We ran r2SCAN with semicore states on an O atom (bonded to 2 Ga and 1 Zn at 1.89 to 2.03 Å) in amorphous InGaZnO4 (cooled at 270 K/ps) (defect-free, quenched sample 7) (remark: such values missed their lab check; a learned potential made the glass; the sign means little, as η is near 1) and found that its ¹⁷O quadrupole coupling constant (C_Q) is 5.01 MHz.